Computed values

GGA-PBEsol run on Co2Si (space group Pnma), Ge replacing Co (site 1 of 2), 1 in 16 finished: density of states N(E) averaged over approximately EF ± 0.4 eV = 0.850 states/eV per atom, spin polarisation in the vicinity of the Fermi level = -4.30 %, net spin magnetic moment per cell = 2.083 μB, maximum spin magnetic moment on a single atom = 0.232 μB
SOGGA run on TaNbW2C3 (space group R3m), N substituting for C (site 3 of 3), 1 in 12 finished: density of states N(E) averaged over approximately EF ± 0.4 eV = 0.456 states/eV per atom
GGA-PBEsol run on Ca3Sn (space group P63/mmc) finished: ΔEf = -0.50 eV atom⁻¹
GGA-PBEsol run on Ta2W3 (space group P4/mmm), vanadium replacing W (site 3 of 4), 1 in 24 finished: ΔE_sub = 0.12 eV
r²SCAN run on V5Al3 (space group I-4m2) finished: volume = 13.9 Å^3/atom
GGA-PBEsol run on Al7P3As3Sb (space group Imm2), neutral As vacancy (site 3 of 3), 28-atom cell, from the pure elements finished: defect formation enthalpy ΔHf = 3.69 eV
GGA-PBEsol run on Sr4AsPClBr (space group P2/m) finished: incompressibility = 32 GPa
PET-MAD-S 1.6 (machine-learned potential) run on PtPd3Te2Se6 (space group P1) (remark: doubtful: it includes the strain energy of another functional's geometry) finished: ΔEf = -0.35 eV atom⁻¹
LDA run on (11-20) WTi2SiC4 surface (space group P3m1), 4.8 Å film finished: ionisation energy = 4.21 eV
PET-OMat-S (machine-learned potential) run on Fe8Sn (space group I4/mmm) finished: volume = 12.1 Å^3/atom
PBEsol+DMFT run on LiNbOsSn (space group F-43m), Al substituting for Sn, 12.5% Al finished: largest paramagnetic-state d-shell local moment at long times = 0.089 μB, maximum equal-time d-shell moment = 1.711 μB
r2SCAN+rVV10 run on Hf5Te4 (space group I4/m) finished: density of states N(E) averaged over approximately EF ± 0.2 eV = 0.546 states/eV per atom